compound, space group, case, method, result
SrRuPF, P4/nmm, -, r2SCAN meta-GGA, ΔEf -2.3 eV per atom
BaW4O12, Im-3m, "neutral O vacancy, 34-atom cell", r2SCAN meta-GGA, average outward displacement of the defect's nearest neighbors 0.057 Å; maximum host-atom displacement 0.071 Å